Simulation summary

PBEsol run on BiIn, thin film exposing the (100) face, ~7 Å thick, outermost Bi replaced by Sb finished: electron work function = 4.17 eV
PBEsol run on C2MoW(11-20) surface (P-6m2, no. 187), 7.2 Å slab finished: electron work function = 4.53 eV
PBE+D3(BJ) run on MoS2Se2Sn (Cm, no. 8), atomically thin sheet, 2L finished: electron work function = 5.47 eV
PBE+D3(BJ) run on In3La(111) surface (Pm-3m, no. 221), 11.1 Å slab finished: electron work function = 3.53 eV
WC run on orthorhombic PtSi(010) surface (Pnma, no. 62), 7.3 Å slab finished: electron work function = 4.93 eV [measured: PtSi (Pnma): work function 5.4 eV (300 K)]
PBE run on rock-salt TiC (Fm-3m), (110) surface, 12.3 Å film finished: electron work function = 3.91 eV [measured: work function 3.7 eV ((110) face)]
PBE run on SbTe4V(100) surface (Pmn21, no. 31), 5.4 Å slab finished: electron work function = 4.56 eV
PBE run on CrIP (R3m, no. 160), atomically thin sheet, 4L (remark: doubtful) finished: electron work function = 4.38 eV
LDA run on CaHfPt2(010) surface (Amm2, no. 38), 6.8 Å slab finished: electron work function = 3.61 eV
rVV10 run on MoW(100) surface (Cmmm, no. 65), 11.1 Å slab finished: electron work function = 4.38 eV
RPBE run on CuPdSn2(010) surface (Pnnm, no. 58), 14.1 Å slab finished: electron work function = 4.11 eV
PBE run on rock-salt HfN(001) surface, 13.6 Å slab finished: electron work function = 2.32 eV [measured: HfN (Fm-3m): work function 3.7 eV]
PBE run on TiTaRu2 (P4/mmm), (110) surface, 8.7 Å film finished: electron work function = 4.63 eV
LDA run on delta-Al3Ni2(0001) surface (P-3m1, no. 164), 14.8 Å slab finished: electron work function = 4.49 eV
LDA run on rock-salt NSc(001) surface, 11.2 Å slab finished: electron work function = 3.88 eV
PBE run on HfTe2, atomically thin sheet (remark: doubtful) finished: electron work function = 4.70 eV
rSCAN run on GeMg2, thin film exposing the (111) face, ~11 Å thick, outermost Mg replaced by Sn finished: electron work function = 4.11 eV
optB88-vdW run on Al5Mo(10-10) surface (P6322, no. 182), 12.7 Å slab finished: electron work function = 3.99 eV
PBEsol run on CoNiSi4 (P4/mmm), (101) surface, 9.2 Å film finished: electron work function = 5.07 eV
PBEsol run on Fe3Ni2(100) surface (C2/m, no. 12), 11.6 Å slab finished: electron work function = 4.44 eV
r2SCAN run on MoNTi(110) surface (I41md, no. 109), 5.9 Å slab finished: electron work function = 3.49 eV
PBEsol run on monoclinic NbTe2 (C2/m), (010) surface, 7.3 Å film finished: electron work function = 4.91 eV
PBEsol run on Bi2GaIn(001) surface (P-4m2, no. 115), 4.7 Å slab (remark: doubtful: the k-mesh, or the interpolation on it, may be too coarse) finished: electron work function = 4.37 eV
optB88-vdW run on α-Cr(110) surface, 8.0 Å slab (remark: doubtful) finished: electron work function = 5.09 eV [measured: Cr (bcc, Im-3m): work function 4.45 eV]